{"compound": "second intermediate in the aqueous cleavage of the Si-H bond of Si(SiH3)(NH2)(OH)-H (a cluster model of silicon with nitrogen) by HF2⁻", "system": "3 further explicit waters, etchant at 1 mol/L, associative path; at this point: adduct", "method": "B3LYP-D4/C-PCM", "Si-H distance (bond to the leaving group) [Å]": 1.520, "Si-F distance (new bond) [Å]": 1.751, "angle between the new bond and the bond to the leaving group [degrees]": 171}
{"compound": "the gas-phase protolysis SiH2Cl2 + (CH3)3CNH2 → SiHCl2NHC(CH3)3 + H2", "method": "ωB97X-D3(BJ)", "Si-H distance (reacting bond in the first reactant) [Å]": 1.47, "Si-H Mayer bond order (reacting bond in the first reactant)": 0.94, "Hirshfeld charge on the Si in the first reactant [e]": 0.35, "H-N distance (reacting bond in the second reactant) [Å]": 1.02, "H-N Mayer bond order (reacting bond in the second reactant)": 0.99}
{"compound": "gaseous SiHClBr", "system": "name: bromochlorosilyl radical", "method": "ωB97X-D3(BJ)", "Si-H distance [Å]": 1.485, "Si-Cl distance [Å]": 2.045, "Si-Br distance [Å]": 2.205, "Br-Si-Cl angle [degrees]": 110, "Br-Si-H angle [degrees]": 108, "Cl-Si-H angle [degrees]": 108}
{"compound": "first transition state in the aqueous oxidation of the Si-H bond of Si(OH)-H on an edge of a ten-atom cage cut from silicon and capped with H, as on a (100) face (a cluster model of silicon) by HO2⁻", "system": "3 further explicit waters, etchant at 1 mol/L, multistep oxidation; at this point: Si-O forms", "method": "B3LYP-D4/C-PCM", "Si-H distance (bond to the leaving group) [Å]": 1.520, "magnitude of the imaginary frequency [cm-1]": 116, "Si-O distance (forming bond) [Å]": 2.319, "angle between the forming bond and the bond to the leaving group [degrees]": 173}
{"compound": "the intermediate in the aqueous cleavage of the Si-H bond of SiH(SiH3)2-H (a cluster model of silicon) by OH⁻", "system": "6 further explicit waters, etchant at 1 mol/L, associative path; at this point: adduct", "method": "B3LYP-D4/C-PCM", "Si-H distance (bond to the leaving group) [Å]": 1.496, "Si-O distance (new bond) [Å]": 1.852, "angle between the new bond and the bond to the leaving group [degrees]": 93}
{"compound": "second transition state in the aqueous cleavage of the Si-H bond of Si(SiH3)(NH2)(OH)-H (a cluster model of silicon with nitrogen) by HF", "system": "3 further explicit waters, etchant at 1 mol/L, associative path; at this point: Si-H breaks and 3 H transfers", "method": "B3LYP-D4/C-PCM", "Si-H distance (bond to the leaving group) [Å]": 1.671, "magnitude of the imaginary frequency [cm-1]": 828}
{"compound": "gaseous SiH2(NHtBu)", "system": "name: (tert-butylamido)dihydridosilicon", "method": "ωB97X-D3(BJ)", "Si-H distance (center to ligand) [Å]": 1.494, "Si-N distance [Å]": 1.723, "H-Si-H angle [degrees]": 110, "smallest H-Si-N angle [degrees]": 105, "largest H-Si-N angle [degrees]": 111}
{"compound": "intermediate in the aqueous oxidation of the Si-H bond of Si(GeH3)2(SiH3)-H (a cluster model of SiGe) by HO2⁻", "system": "3 further explicit waters, etchant at 1 mol/L, multistep oxidation; at this point: adduct", "method": "B3LYP-D4/C-PCM", "Si-H distance (bond to the leaving group) [Å]": 1.491, "Si-O distance (new bond) [Å]": 1.877, "angle between the new bond and the bond to the leaving group [degrees]": 91}
{"compound": "transition state in the aqueous cleavage of the Si-H bond of Si(SiH3)3-H (a cluster model of silicon) by water (helped by H3PO4)", "system": "3 further explicit waters, etchant at 1 mol/L, direct path with no adduct; at this point: Si-O forms, Si-H breaks and 4 H transfers", "method": "B3LYP-D4/C-PCM", "Si-H distance (bond to the leaving group) [Å]": 1.817, "magnitude of the imaginary frequency [cm-1]": 1038, "Si-O distance (forming bond) [Å]": 1.995, "angle between the forming bond and the bond to the leaving group [degrees]": 178}
{"compound": "first transition state in the aqueous cleavage of the Si-H bond of SiH(SiH3)2-H (a cluster model of silicon) by water", "system": "3 further explicit waters, in pure water, associative path; at this point: Si-O forms and 2 H transfers", "method": "B3LYP-D4/C-PCM", "Si-H distance (bond to the leaving group) [Å]": 1.496, "magnitude of the imaginary frequency [cm-1]": 303, "Si-O distance (forming bond) [Å]": 1.957, "angle between the forming bond and the bond to the leaving group [degrees]": 88}
{"compound": "intermediate in the aqueous cleavage of the Si-H bond of Si(SiH3)2(OH)-H (a cluster model of silicon) by HF2⁻", "system": "3 further explicit waters, etchant at 1 mol/L, associative path; at this point: adduct", "method": "B3LYP-D4/C-PCM", "Si-H distance (bond to the leaving group) [Å]": 1.485, "Si-F distance (new bond) [Å]": 1.897, "angle between the new bond and the bond to the leaving group [degrees]": 86}
{"compound": "gas-phase oxidative addition Ru(CH3)Cp(CO) + SiH2Cl2 → RuH(SiHCl2)(CH3)Cp(CO)", "method": "ωB97X-D3(BJ)", "remark": "the bond is only partly broken in the product", "Si-H distance (broken bond, in the product) [Å]": 1.91, "Si-H Mayer bond order (broken bond, in the product)": 0.28, "Ru-Si distance (new bond in the product) [Å]": 2.31, "Ru-Si Mayer bond order (new bond in the product)": 0.86, "Ru-H distance (new bond in the product) [Å]": 1.60, "Ru-H Mayer bond order (new bond in the product)": 0.62}
{"compound": "intermediate in the aqueous oxidation of the Si-H bond of Si(SiH3)F2-H (a cluster model of silicon) by H2O2", "system": "3 further explicit waters, etchant at 1 mol/L, multistep oxidation; at this point: adduct", "method": "B3LYP-D4/C-PCM", "Si-H distance (bond to the leaving group) [Å]": 1.480, "Si-O distance (new bond) [Å]": 1.837, "angle between the new bond and the bond to the leaving group [degrees]": 91}
{"compound": "first transition state in the aqueous oxidation of the Si-H bond of Si(OSiH3)3-H (a cluster model of silicon's native oxide) by H2O2 with HF", "system": "3 further explicit waters, etchant at 1 mol/L, its parts already together, multistep oxidation; at this point: Si-O forms and H transfer", "method": "B3LYP-D4/C-PCM", "Si-H distance (bond to the leaving group) [Å]": 1.470, "magnitude of the imaginary frequency [cm-1]": 130, "Si-O distance (forming bond) [Å]": 2.164, "angle between the forming bond and the bond to the leaving group [degrees]": 76}
{"compound": "gaseous SiH3(CH2Ph)", "method": "PBE0-D3(BJ)", "Si-H distance (centre to ligand) [Å]": 1.486, "Si-C distance (centre to ligand) [Å]": 1.885, "intrinsic atomic orbital charge on the central Si [e]": 0.65, "Bader charge on the central Si [e]": 2.71}
{"compound": "gas-phase oxidative-addition TS for Ru(CH2CHCHCH2)(CO)2 + SiH2Cl2 → RuH(CH2CHCHCH2)(SiHCl2)(CO)2", "system": "step 2 of the 2-step path with 2S+1 = 1", "method": "ωB97X-D3(BJ)", "Si-H distance (bond that the reaction breaks) [Å]": 2.02, "Si-H Mayer bond order (bond that the reaction breaks)": 0.18, "Ru-Si distance (bond that the reaction forms) [Å]": 2.36, "Ru-Si Mayer bond order (bond that the reaction forms)": 0.83, "Ru-H distance (bond that the reaction forms) [Å]": 1.60, "Ru-H Mayer bond order (bond that the reaction forms)": 0.64}
{"compound": "second intermediate in the aqueous cleavage of the Si-H bond of Si(SiH3)F2-H (a cluster model of silicon) by HF2⁻", "system": "3 further explicit waters, etchant at 1 mol/L, associative path; at this point: adduct", "method": "B3LYP-D4/C-PCM", "Si-H distance (bond to the leaving group) [Å]": 1.501}
{"compound": "intermediate in the oxidative addition reaction Mo(CO)5 + SiH4 → MoH(SiH3)(CO)5 in the gas phase", "system": "singlet spin state, old bonds retained alongside the new", "method": "ωB97X-D3(BJ)", "Si-H distance (bond that the reaction breaks) [Å]": 1.59, "Si-H Mayer bond order (bond that the reaction breaks)": 0.59, "Mo-Si distance (bond that the reaction forms) [Å]": 2.76, "Mo-Si Mayer bond order (bond that the reaction forms)": 0.40, "Mo-H distance (bond that the reaction forms) [Å]": 1.84, "Mo-H Mayer bond order (bond that the reaction forms)": 0.34}
{"compound": "third transition state in the aqueous cleavage of the Si-H bond of SiHF2-H by HF2⁻", "system": "3 further explicit waters, etchant at 1 mol/L, associative path; at this point: Si-H breaks and H transfer", "method": "B3LYP-D4/C-PCM", "Si-H distance (bond to the leaving group) [Å]": 1.673, "magnitude of the imaginary frequency [cm-1]": 655}
{"compound": "the gas-phase reaction Si(CH3)3(N(CH3)2) + SiH(OSiH3)3 → SiH(CH3)3 + Si(OSiH3)3(N(CH3)2)", "system": "second reactant: a molecular model of a hydride; surface modeled: silica", "method": "ωB97X-D3(BJ)", "Si-H distance (new bond in the first product) [Å]": 1.49, "Si-H Mayer bond order (new bond in the first product)": 0.94, "Hirshfeld charge on the Si in the first product [e]": 0.36, "Si-N distance (new bond in the second product) [Å]": 1.69, "Si-N Mayer bond order (new bond in the second product)": 1.21, "Hirshfeld charge on the Si at the reaction site in the second product [e]": 0.57}
{"compound": "second transition state in the aqueous cleavage of the Si-H bond of Si(GeH3)3-H (a cluster model of SiGe) by HF2⁻", "system": "3 further explicit waters, etchant at 1 mol/L, associative path; at this point: Si-H breaks and H transfer", "method": "B3LYP-D4/C-PCM", "Si-H distance (bond to the leaving group) [Å]": 1.869, "magnitude of the imaginary frequency [cm-1]": 363}
{"compound": "gaseous SiHI2⁺", "system": "singlet, cation of: diiodosilyl radical", "method": "ωB97X-D3(BJ)", "Si-H distance [Å]": 1.468, "Si-I distance (center to ligand) [Å]": 2.303, "H-Si-I angle [degrees]": 119, "I-Si-I angle [degrees]": 123}
{"compound": "gaseous SiH(NiPr2)⁻", "system": "doublet, anion of: (diisopropylamido)hydridosilicon", "method": "ωB97X-D3(BJ)", "remark": "more diffuse functions might bind the anion more", "Si-H distance (center to ligand) [Å]": 1.544, "Si-N distance [Å]": 1.806, "H-Si-N angle [degrees]": 96}
{"compound": "gaseous SiH2(OH2)⁺", "system": "doublet, cation of: aquadihydridosilicon", "method": "ωB97X-D3(BJ)", "Si-H distance (center to ligand) [Å]": 1.477, "Si-O distance [Å]": 1.849, "H-Si-H angle [degrees]": 118, "H-Si-O angle [degrees]": 98}
{"compound": "the intermediate in the aqueous cleavage of the Si-H bond of Si(GeH3)(SiH3)2-H (a cluster model of SiGe) by HF", "system": "3 further explicit waters, etchant at 1 mol/L, associative path; at this point: adduct", "method": "B3LYP-D4/C-PCM", "Si-H distance (bond to the leaving group) [Å]": 1.488, "Si-F distance (new bond) [Å]": 1.852, "angle between the new bond and the bond to the leaving group [degrees]": 88}
{"compound": "transition state in the aqueous cleavage of the Si-H bond of SiH(SiH3)2-H (a cluster model of silicon) by water", "system": "1 further explicit water, in pure water, direct path with no adduct; at this point: Si-O forms, Si-H breaks and 2 H transfers", "method": "B3LYP-D4/C-PCM", "Si-H distance (bond to the leaving group) [Å]": 1.718, "magnitude of the imaginary frequency [cm-1]": 591, "Si-O distance (forming bond) [Å]": 1.753, "angle between the forming bond and the bond to the leaving group [degrees]": 83}
{"compound": "gaseous SiHFI2⁻", "system": "doublet, anion of: fluorodiiodosilane", "method": "ωB97X-D3(BJ)", "Si-H distance [Å]": 1.495, "Si-F distance [Å]": 1.630, "Si-I distance (center to ligand) [Å]": 2.662, "F-Si-H angle [degrees]": 104, "F-Si-I angle [degrees]": 97, "H-Si-I angle [degrees]": 97}
{"compound": "gaseous SiHBr2I⁺", "system": "doublet, cation of: dibromoiodosilane", "method": "ωB97X-D3(BJ)", "Si-H distance [Å]": 1.462, "shortest Si-Br distance (center to ligand) [Å]": 2.130, "longest Si-Br distance (center to ligand) [Å]": 2.210, "Si-I distance [Å]": 2.472, "Br-Si-Br angle [degrees]": 115, "smallest Br-Si-H angle [degrees]": 113}
{"compound": "the first transition state in the aqueous cleavage of the Si-H bond of Si(NH2)3-H (a cluster model of hydrogen-rich nitride or polysilazane) by OH⁻", "system": "3 further explicit waters, etchant at 1 mol/L, associative path; at this point: Si-O forms and H transfer", "method": "B3LYP-D4/C-PCM", "Si-H distance (bond to the leaving group) [Å]": 1.480, "magnitude of the imaginary frequency [cm-1]": 538, "Si-O distance (forming bond) [Å]": 2.281, "angle between the forming bond and the bond to the leaving group [degrees]": 78}
{"compound": "the first transition state in the aqueous cleavage of the Si-H bond of Si(GeH3)(SiH3)2-H (a cluster model of SiGe) by OH⁻", "system": "3 further explicit waters, etchant at 1 mol/L, associative path; at this point: Si-O forms", "method": "B3LYP-D4/C-PCM", "Si-H distance (bond to the leaving group) [Å]": 1.483, "magnitude of the imaginary frequency [cm-1]": 99, "Si-O distance (forming bond) [Å]": 2.401, "angle between the forming bond and the bond to the leaving group [degrees]": 76}
{"compound": "gaseous SiH3(dmae)", "system": "dmae: 2-dimethylaminoethoxo", "method": "PBE0-D3(BJ)", "Si-H distance (centre to ligand) [Å]": 1.488, "Si-O distance (centre to ligand) [Å]": 1.655, "Si-N distance (centre to ligand) [Å]": 2.662, "intrinsic atomic orbital charge on the central Si [e]": 0.89, "Bader charge on the central Si [e]": 2.87}
{"compound": "gaseous SiH2Et2", "system": "name: diethylsilane", "method": "ωB97X-D3(BJ)", "Si-H distance (center to ligand) [Å]": 1.493, "Si-C distance (center to ligand) [Å]": 1.876, "C-Si-C angle [degrees]": 111, "C-Si-H angle [degrees]": 109, "H-Si-H angle [degrees]": 108}